DFT results

LiH2OCl (Pmma), F substituting for O, 1 in 8 | BEEF-vdW (remark: doubtful: it includes the strain energy of another functional's geometry) | energy of substitution: 4.24 eV
FePd9Ti2 (P4/mmm), hafnium substituting for titanium, 1 in 8 | DFT-PBEsol | energy of substitution: -0.77 eV
D019 Fe3Ge, lead substituting for germanium, 1 in 6 | MACE-MPA-0 (machine-learned potential) | energy of substitution: 2.32 eV
HfTiSe3Te (P3m1), Bi substituting for Te, 1 in 4 | PET-OMAD-S (machine-learned potential) (remark: doubtful: it includes the strain energy of another functional's geometry) | energy of substitution: 1.22 eV
HgMgSe4Zn2 (Cm), gallium substituting for mercury, 1 in 4 | r2SCAN+rVV10+SOC (remark: doubtful: it includes the strain energy of another functional's geometry) | energy of substitution: 0.19 eV
Al4Ru5Ta (P4/mmm), iridium substituting for ruthenium (next to 4 Al, 6 Ru and 4 Ta), 1 in 20 | r2SCAN+rVV10 | energy of substitution: -0.36 eV
In7N8Sc (C2/m), oxygen substituting for nitrogen (site 1 of 4), 1 in 16 | DFT-r2SCAN | energy of substitution: -2.24 eV
CaPd4Sn2Sr (P-6m2), sodium substituting for calcium, 1 in 4 | DFT-r2SCAN | energy of substitution: 1.52 eV
PtRhSi (F-43m), gold substituting for platinum, 1 in 8 | PET-OMat-S (machine-learned potential) | energy of substitution: 0.98 eV
MoN2Ti2Zr (P2/m), oxygen substituting for nitrogen (next to 4 Ti and 2 Zr), 1 in 8 | DFT (LDA) (remark: doubtful: it includes the strain energy of another functional's geometry) | energy of substitution: -1.33 eV
SnTi2 (P63/mmc), tungsten substituting for tin, 1 in 12 | DFT-r2SCAN (remark: doubtful) | energy of substitution: 1.50 eV
Ba3NiO9Ru2 (P-3m1), manganese substituting for ruthenium, 1 in 4 | mBEEF (remark: not the ground state; doubtful: it includes the strain energy of another functional's geometry) | energy of substitution: -1.59 eV
Mg4SeTe3 (R3m), bismuth substituting for selenium, 1 in 4 | r2SCAN+D3(BJ) (remark: doubtful: it includes the strain energy of another functional's geometry) | energy of substitution: 3.48 eV
C3Hf4N4Zr3 (Cm), boron substituting for carbon (site 2 of 3), 1 in 9 | r2SCAN+SOC (remark: doubtful: it includes the strain energy of another functional's geometry) | energy of substitution: 1.06 eV
Mo2Si4TaTi (Pmm2), vanadium substituting for molybdenum (next to 2 Mo, 6 Si and 4 Ta), 1 in 8 | rev-vdW-DF2 | energy of substitution: -0.24 eV
BaCaMg (C2/m), lanthanum substituting for calcium, 1 in 12 | r2SCAN+D3(BJ)+SOC (remark: doubtful: it includes the strain energy of another functional's geometry) | energy of substitution: 0.45 eV